{"compound": "tetragonal LaPtGaN", "space_group": "P4/nmm, no. 129", "method": "WC", "remark": "doubtful: it includes the strain energy of another functional's geometry", "formation enthalpy [eV atom⁻¹]": -1.01}
{"compound": "rock-salt KCl", "space_group": "Fm-3m", "method": "AFQMC", "compression modulus [GPa]": 21, "observed": "bulk modulus = 17.4 GPa (NaCl structure, 298 K, adiabatic)"}
{"compound": "hexagonal Ba2Co3Rh3Pb4", "space_group": "P6/mmm, no. 191", "system": "2 + 2 superlattice", "method": "HISS", "computed band-gap energy [eV]": 0.00}
{"compound": "trigonal Pd2Pt2SiGe", "space_group": "P3m1, no. 156", "system": "2 + 2 superlattice", "method": "DFT (PBEsol)", "mean density of states in a window of roughly ±0.4 eV centred on E_F [states/eV per atom]": 0.319}
{"compound": "tetragonal TiMnCo4Sn2", "space_group": "P4/mmm, no. 123", "system": "1 + 1 superlattice", "method": "SOGGA", "formation enthalpy [eV atom⁻¹]": -0.31}
{"compound": "Sr2Ni4GaGe", "space_group": "Pmm2", "system": "1 + 1 superlattice", "method": "r2SCAN meta-GGA", "formation enthalpy [eV atom⁻¹]": -0.39}
{"compound": "tetragonal Fe3Co2Ir2Cu", "space_group": "P4/mmm, no. 123", "system": "2 + 2 superlattice", "method": "MS-B86bl", "remark": "doubtful: it includes the strain energy of another functional's geometry", "formation enthalpy [eV atom⁻¹]": -0.04}
{"compound": "VAgAu", "space_group": "Cm", "system": "1 + 1 superlattice", "method": "r2SCAN meta-GGA", "volumetric mass density [g/cm³]": 12.09, "mean nearest-neighbour (NN) spacing [Å]": 2.522, "lattice parameter a [Å]": 4.968, "lattice parameter b [Å]": 8.476, "lattice constant c [Å]": 4.996, "lattice parameter β (conventional cell) [°]": 111.7}
{"compound": "MnP-type PdGe", "space_group": "Pnma", "method": "HISS+SOC", "mean density of states in a window of roughly ±0.4 eV centred on E_F [states/eV per atom]": 0.203}
{"compound": "SnAsSe3", "system": "2D sheet, two layers, turned 180°, Se over a deeper Se", "method": "HSE06+D3(BJ)", "work function φ [eV]": 5.18}
{"compound": "Ti4CrMoCo2", "space_group": "P4/mmm", "system": "1 + 1 superlattice", "method": "MACE-MPA-0 (machine-learned potential)", "G_VRH [GPa]": 51.77, "E_VRH [GPa]": 140.5, "c11 [GPa]": 232.0, "c12 [GPa]": 150.4, "c13 [GPa]": 113.8, "c33 [GPa]": 250.1}
{"compound": "Sc4Os3Ru3Co2", "space_group": "R-3m", "system": "1 + 1 superlattice", "method": "MACE-MPA-0 (machine-learned potential)", "G_VRH [GPa]": 68.63, "E_VRH [GPa]": 184.7, "c11 [GPa]": 323.3, "c12 [GPa]": 184.0, "c13 [GPa]": 131.0, "c33 [GPa]": 271.6}
{"compound": "Co2AsTe2", "system": "2D sheet, two layers, turned 180°, Te over Te", "method": "DFT-LDA", "mean density of states in a window of roughly ±0.2 eV centred on E_F [states/eV per atom]": 0.612, "interlayer binding energy of the bilayer [J m⁻²]": 0.139}
{"compound": "LaAg2Pb2", "space_group": "I4/mmm", "method": "HSE06 hybrid DFT", "computed band-gap energy [eV]": 0.00}
{"compound": "orthorhombic LaAsTe", "space_group": "Pnma, no. 62", "method": "DFT (PBEsol)", "formation enthalpy [eV atom⁻¹]": -1.27}
{"compound": "orthorhombic SrCuSi2", "space_group": "Cmcm, no. 63", "method": "r²SCAN+D4", "mean density of states in a window of roughly ±0.4 eV centred on E_F [states/eV per atom]": 0.318}